Computed values

Compound	Method	Remark	Result
a-Hf0.72Si0.19Zr0.09O0.8N0.8	r2SCAN+rVV10	a learned potential made the glass; this method failed its lab check; its conductivities tend to be low	thermal conductivity at 100 K from Allen-Feldman theory 0.368 W/(m·K); thermal conductivity at 150 K from Allen-Feldman theory 0.504 W/(m·K); thermal conductivity at 200 K from Allen-Feldman theory 0.612 W/(m·K); thermal conductivity at 250 K from Allen-Feldman theory 0.695 W/(m·K); thermal conductivity at 400 K from Allen-Feldman theory 0.836 W/(m·K); thermal conductivity at 500 K from Allen-Feldman theory 0.882 W/(m·K)
a-In11Te89	r2SCAN+rVV10	a learned potential made the glass	phonon heat capacity C_v(500 K) in the harmonic approximation 0.196 J g⁻¹ K⁻¹; phonon heat capacity C_v(600 K) in the harmonic approximation 0.197 J g⁻¹ K⁻¹
amorphous Si89Al11 oxynitride with 39% N	r2SCAN+rVV10	a learned potential made the glass; this method failed its lab check; its conductivities tend to be low	thermal conductivity at 600 K from Allen-Feldman theory 1.42 W/(m·K)
Co66Nb18Ta16 metallic glass	r2SCAN	a learned potential made the glass; this method failed its lab check	κ_L(300 K) 0.71 W/(m·K)
amorphous 44.4In2O3-16.9Ga2O3-22.6SnO2-16.1WO3 (mol%)	r2SCAN+rVV10	a learned potential made the glass	average Born dynamical charge of gallium 3.05 e; average Born dynamical charge of indium 3.37 e; average Born dynamical charge of oxygen -2.12 e; average Born dynamical charge of tin 4.12 e; average Born dynamical charge of tungsten 5.76 e
amorphous 71.8TiO2-23.7Ta2O5-4.5Lu2O3 (mol%)	r2SCAN+rVV10	a learned potential made the glass	average Born dynamical charge of lutetium 4.05 e; average Born dynamical charge of oxygen -2.53 e; average Born dynamical charge of tantalum 6.28 e; average Born dynamical charge of titanium 5.03 e
amorphous 75ZnO-25SnO2 (mol%)	r2SCAN+rVV10	a learned potential made the glass; this method failed its lab check; its conductivities tend to be low	Allen-Feldman thermal conductivity at 300 K 0.776 W/(m·K); 300 K thermal diffusivity 0.292 mm²/s
amorphous 68.2ZrO2-17.6La2O3-14.1SiO2 (mol%)	r2SCAN+rVV10	a learned potential made the glass	dens. 5.43 g/cm³